First-principles data

Mn (Cmcm) / r2SCAN / density of states within about 0.4 eV of the Fermi level 1.240 states/eV per atom
Ir<sub>4</sub>Rh (R-3m, rhombohedral), neutral antisite rhodium on the iridium sublattice (next to 9 Ir and 3 Rh), 35 atoms per supercell / r2SCAN / density of states within about 0.4 eV of the Fermi level 0.993 states/eV per atom
Sr<sub>2</sub>Zn<sub>3</sub>Ga<sub>5</sub> (P-4m2, tetragonal) / r2SCAN (remark: doubtful) / density of states within about 0.4 eV of the Fermi level 0.301 states/eV per atom
Y4GaAsS2 (P2/m, #10), O substituting for S (site 2 of 2), 1 of 8 replaced / r2SCAN+D3(BJ)-ATM / density of states within about 0.4 eV of the Fermi level 0.295 states/eV per atom
Ta2Pd9Zn (P4/mmm), Ti substituting for Ta, 1 in 8 / BEEF-vdW (remark: doubtful) / density of states within about 0.4 eV of the Fermi level 0.330 states/eV per atom
Zr<sub>2</sub>VCN<sub>2</sub> (P3m1, trigonal), neutral missing nitrogen atom (next to 6 Zr), 24 atoms per supercell / LDA / density of states within about 0.4 eV of the Fermi level 0.479 states/eV per atom / net spin moment of the cell 0.000 μB / largest spin moment on one atom 0.000 μB
Nb<sub>2</sub>GaC (R3m, rhombohedral) / r2SCAN / density of states within about 0.4 eV of the Fermi level 0.349 states/eV per atom
Ta<sub>2</sub>MoN<sub>3</sub> (P-6m2, hexagonal), neutral antisite molybdenum on the tantalum sublattice, 24 atoms per supercell / PBEsol / density of states within about 0.4 eV of the Fermi level 0.365 states/eV per atom
Zr<sub>2</sub>Ir<sub>3</sub>In<sub>2</sub> (R-3m, rhombohedral) / PBEsol / density of states within about 0.4 eV of the Fermi level 0.345 states/eV per atom / shear modulus (Hill average) 53.94 GPa / Young's modulus (Hill average) 145.9 GPa / elastic constant C11 256.4 GPa / elastic constant C12 130.7 GPa / elastic constant C13 119.7 GPa
Sn3Ge13 (Cm), neutral Ge vacancy (site 7 of 13), 48-atom cell / r2SCAN+SOC (remark: doubtful: a label or description may not fit the structure that was computed) / density of states within about 0.4 eV of the Fermi level 0.155 states/eV per atom
YbIr<sub>2</sub> (Fd-3m, cubic), neutral interstitial nitrogen, 24 atoms per supercell / r2SCAN-L / density of states within about 0.4 eV of the Fermi level 0.728 states/eV per atom
Hf2RuZn (P4/mmm), neutral Hf vacancy, 32-atom cell / r2SCAN / density of states within about 0.4 eV of the Fermi level 0.437 states/eV per atom
ErAl<sub>3</sub>C<sub>3</sub> (P6<sub>3</sub>/mmc, hexagonal) / HSEsol / density of states within about 0.4 eV of the Fermi level 0.007 states/eV per atom / largest spin moment on one atom 2.992 μB
CuGa<sub>4</sub>Al (I4/mcm, tetragonal), indium dopant on an aluminum site, 1 in every 4 substituted / PBEsol / density of states within about 0.4 eV of the Fermi level 0.316 states/eV per atom
TaNb<sub>2</sub>O<sub>6</sub> (P4<sub>2</sub>/mnm, tetragonal) / optB88-vdW / density of states within about 0.4 eV of the Fermi level 0.321 states/eV per atom
Ca3YAl8 (P3m1), Ti substituting for Ca (next to 12 Al and 4 Ca), 1 in 9 / r2SCAN+D3(BJ) / density of states within about 0.4 eV of the Fermi level 0.500 states/eV per atom
La<sub>5</sub>GeSe<sub>4</sub> (I4/m, tetragonal), neutral antisite germanium on the selenium sublattice, 30 atoms per supercell / HSE06 / density of states within about 0.4 eV of the Fermi level 0.339 states/eV per atom
Ta<sub>6</sub>CoSn<sub>2</sub> (P31m, trigonal), neutral interstitial hydrogen, 27 atoms per supercell / HSE06 / density of states within about 0.4 eV of the Fermi level 0.410 states/eV per atom
Au<sub>3</sub>Cu<sub>12</sub>Zn<sub>11</sub>Ag (Fmm2, orthorhombic) / PBEsol (remark: doubtful) / density of states within about 0.4 eV of the Fermi level 0.301 states/eV per atom
NbSe2 (P-6m2), Sn substituting for Se (site 4 of 4), 1 in 24 / HSE06+D3(BJ) / density of states within about 0.4 eV of the Fermi level 0.473 states/eV per atom
VPd<sub>3</sub> (P6<sub>3</sub>/mmc, hexagonal) / r2SCAN / density of states within about 0.4 eV of the Fermi level 0.772 states/eV per atom / spin polarisation near the Fermi level 55.17 % / largest spin moment on one atom 1.406 μB
W<sub>2</sub>TiMoSe<sub>8</sub> (Cm, monoclinic) / MS1 / density of states within about 0.4 eV of the Fermi level 0.304 states/eV per atom
TiTaAl<sub>4</sub> (Cmcm, orthorhombic), neutral interstitial nitrogen, 36 atoms per supercell / r2SCAN / density of states within about 0.4 eV of the Fermi level 0.424 states/eV per atom
AuInSn (F-43m) / r2SCAN (remark: doubtful) / density of states within about 0.4 eV of the Fermi level 0.365 states/eV per atom